Crystal; Symmetry; System; Method; Remark; p-orbital spin population in the atom's PAW sphere [electrons]
monoclinic ZrO2; P21/c; Sc on Zr's site next to Ti on Zr's site, charge 0, spin 1/2, about C1 symmetry, nucleus: O with 2 Zr at 2.05 to 2.07 Å and 1 Sc at 2.12 Å, 2.69 Å from the atom with the most spin; HSE06; a lower, rearranged state exists; 0.046
h-boron nitride; -; C_{N}–Si_{B} complex, at the measured lattice, charge +1, spin 1/2, about Cs symmetry, nucleus: N with 2 B at 1.44 to 1.45 Å and 1 Si at 1.67 Å, 2.76 Å from the atom with the most spin, mean of 2 alike; HSE06; -; 0.012
ordered Hf0.5Zr0.5O2; Pc; W_{Hf}–H_{i} complex, polar orthorhombic phase, Hf and Zr in alternate (001) planes, charge -1, spin 1, about C1 symmetry, nucleus: O with 1 Hf at 2.03 Å and 2 Zr at 2.03 to 2.13 Å, 2.93 Å from the atom with the most spin; HSE06; -; 0.004
monoclinic hafnium oxide; P21/c; Sn_{Hf}–O_{i} complex, charge -1, spin 1/2, about C1 symmetry, nucleus: O with 3 Hf at 2.04 to 2.10 Å, 4.45 Å from the atom with the most spin; HSE06; this charge is never the stable one; 0.014
sapphire (alumina); -; Mg_{Al}–Mg_{Al} complex, charge -1, spin 1/2, about C1 symmetry, nucleus: O with 2 Al at 1.83 to 1.95 Å and 2 Mg at 2.02 to 2.29 Å, with the most spin; HSE06; -; 0.610
wurtzite aluminum nitride; -; Ca_{Al}–Ti_{Al} complex, charge -1, spin 1/2, about Cs symmetry, nucleus: N with 2 Al at 1.84 Å, 1 Ti at 1.90 Å and 1 Ca at 2.26 Å, 1.9 Å from the atom with the most spin; HSE06; -; -0.013